First-principles data

## CsKNi2F6 [P4/mmm]
DFT (r2SCAN) results
maximum local magnetic moment: 1.68 μ_B
μ0M: 0.00 T
energy by which FM order is favored over the best competing order: -97 meV per magnetic atom

## Br6 Ca1 Cs2 Y1 [P-6m2]
r2SCAN+rVV10 results
heat of formation: -2.1 eV atom⁻¹

## Ba1 O6 Pb1 V2 [Pmm2]
r2SCAN+U results
maximum local magnetic moment: 0.71 μ_B
μ0M: 0.00 T
energy by which FM order is favored over the best competing order: -32.7 meV per magnetic atom

## Ba1 Cl6 Ru1 [R-3m]
r2SCAN+rVV10 results
density ρ: 3.74 g/cc
energy relative to competing phases: 34 meV per atom
atomisation energy per atom: 3.71 eV atom⁻¹

## Cu1 Li1 O2 [P21/c]
DFT (r2SCAN) results
density ρ: 4.63 g/cc
atomisation energy per atom: 4.01 eV atom⁻¹

## 24R-SiC
DFT-PBE results
magnetic moment per atom: 0.0 μB/atom

## B2 Fe1 Ta2 [P4/mbm]
DFT-PBE results
shear modulus μ: 164.9 GPa
modulus of elasticity: 410 GPa

## Ag1 Br6 Mn1 Sb1 [P312]
r2SCAN+U+rVV10 results
maximum local magnetic moment: 4.55 μ_B
μ0M: 0.00 T
energy by which FM order is favored over the best competing order: -1 meV per magnetic atom